Calculated properties

HSE06 on r2SCAN geometries gives an O atom (bonded to 3 In and 1 Ga; 3.88 Å from the defect) at an O vacancy (charge +2; the missing O was bonded to 3 In and 1 Ga; nearest metals In at 2.0 Å, In at 2.0 Å, Ga at 2.2 Å, In at 2.6 Å and Ga at 3.7 Å) in amorphous In-Ga oxide (In:Ga = 3:1) (remark: such values missed their lab check; a learned potential made the glass) a C_Q (e²qQ/h) of ¹⁷O of -1.65 MHz.
HSE06 on r2SCAN geometries predicts that an O atom (bonded to 1 In, 1 Ga and 1 Zn; 3.16 Å from the defect) at an O vacancy holding two H (charge 0; as two H on metals; the missing O was bonded to 2 In, 1 Ga and 1 Zn; nearest metals In at 2.0 Å, Ga at 2.3 Å, Zn at 2.6 Å, In at 2.6 Å and Zn at 3.5 Å) in underdense amorphous InGaZnO4 of density 4.75 g/cm³ (remark: such values missed their lab check; a learned potential made the glass; includes a lasting rearrangement of the glass) has a C_Q (e²qQ/h) of ¹⁷O of 6.41 MHz.
r²SCAN predicts that an O atom (bonded to 2 Ga and 1 Zn; 2.28 Å from the defect) at an O vacancy with one H 2.0 Å away (charge -1; as H on metal; the missing O was bonded to 3 Ga; the metals nearest to the vacant site are Ga at 1.2 Å, Ga at 1.5 Å, Ga at 2.9 Å, Ga at 3.3 Å and Ga at 3.5 Å) in amorphous ternary oxide containing gallium and zinc in a mole ratio of 5 to 1 (remark: such values missed their lab check; a learned potential made the glass; metals trap two of the electrons; includes a lasting rearrangement of the glass; the sign means little, as η is near 1) has a C_Q (e²qQ/h) of ¹⁷O of -5.96 MHz and an electric-field-gradient (EFG) asymmetry η of 0.92.
r²SCAN predicts that an O atom (bonded to 1 In, 1 Ga and 1 Zn; to 1 In, 1 Ga and 2 Zn without the defect; 2.39 Å from the defect) at an O vacancy holding one H (charge +1; as H on metal; the missing O was bonded to 2 In and 2 Zn; nearest metals Zn at 1.9 Å, Zn at 2.0 Å, In at 2.2 Å, In at 2.4 Å and Ga at 3.3 Å) in a-InGaZnO (In:Ga:Zn = 5:1:3) (remark: such values missed their lab check; a learned potential made the glass; the sign means little, as η is near 1) has a C_Q (e²qQ/h) of ¹⁷O of -3.83 MHz and an electric-field-gradient (EFG) asymmetry η of 0.90.